loss of F⁻ from CHFI$_{2}$ on gas-phase electron attachment to leave neutral CHI$_{2}$ by PBE0-D3(BJ)//ωB97X-D3(BJ) (remark: not checked against measurements) -> 0 K thermochemical limit for the reaction 1.10 eV
the gas-phase dissociative electron attachment e⁻ + Mg(O2CH) → Mg + O2CH⁻ by CCSD(T)//ωB97X-D3(BJ) (remark: not checked against measurements) -> 0 K thermochemical limit for the reaction 0.27 eV
loss of S⁻ from COS on gas-phase electron attachment to leave neutral CO by CCSD(T)//ωB97X-D3(BJ) (remark: not checked against measurements) -> 0 K thermochemical limit for the reaction 1.03 eV
gas-phase dissociative ionization e⁻ + AsCl2(NEtMe) → AsCl2⁺ + NEtMe + 2 e⁻ by PBE0-D3(BJ)//ωB97X-D3(BJ) (remark: not checked against measurements) -> 0 K thermochemical limit for the reaction 11.11 eV
e + BCl$_{3}$(THF) → BCl$_{2}$(THF) + Cl⁻ (dissociative attachment, gas phase), thf: tetrahydrofuran by B2GP-PLYP-D3(BJ)//ωB97X-D3(BJ) (remark: not checked against measurements) -> 0 K thermochemical limit for the reaction 1.44 eV
gas-phase dissociative electron attachment e⁻ + LaCl2(NHMe) → LaCl(NHMe)⁻ + Cl by PBE0-D3(BJ)//ωB97X-D3(BJ) (remark: not checked against measurements) -> 0 K thermochemical limit for the reaction 4.52 eV
the gas-phase ion-pair formation e⁻ + Re(O)H → ReO⁺ + H⁻ + e⁻ by CCSD(T)//ωB97X-D3(BJ) (remark: not checked against measurements; some of this molecule's thresholds have a large triples correction; a ground state's spin is unsure) -> 0 K thermochemical limit for the reaction 10.97 eV
dissociative electron attachment to gas-phase GeH$_{2}$(NH$_{2}$)$_{2}$ forming NH$_{2}$⁻ and GeH$_{2}$(NH$_{2}$) by r²SCAN-D4//ωB97X-D3(BJ) (remark: not checked against measurements) -> 0 K thermochemical limit for the reaction 2.79 eV
gas-phase dissociative electron attachment e⁻ + RhCp(C2H4)(CO) → Rh(C2H4)(CO) + Cp⁻ by PBE0-D3(BJ)//ωB97X-D3(BJ) (remark: not checked against measurements) -> 0 K thermochemical limit for the reaction 1.77 eV
the gas-phase dissociative ionization e⁻ + IrFCl3 → IrCl3 + F⁺ + 2 e⁻ by PBE0-D3(BJ)//ωB97X-D3(BJ) (remark: not checked against measurements) -> 0 K thermochemical limit for the reaction 20.59 eV
the gas-phase dissociative ionization e⁻ + HNO → NH⁺ + O + 2 e⁻ by PBE0-D3(BJ)//ωB97X-D3(BJ) (remark: not checked against measurements; a ground state's spin is unsure) -> 0 K thermochemical limit for the reaction 18.62 eV
gas-phase ion-pair formation e⁻ + TeMe → Te⁻ + CH3⁺ + e⁻ by PBE0-D3(BJ)//ωB97X-D3(BJ) (remark: not checked against measurements) -> 0 K thermochemical limit for the reaction 10.37 eV